First-principles data

| crystal | space group | theory | ρ [g cm⁻³] | decomposition energy ΔE$_d$ (compound minus competing phases) [meV/atom] | energy of cohesion [eV/atom] | DOS at E$_F$ [per eV per atom] |
|---|---|---|---|---|---|---|
| FeTaP | Pnma, orthorhombic | r2SCAN+rVV10 | 12.00 | -68 | 6.37 | 0.23 |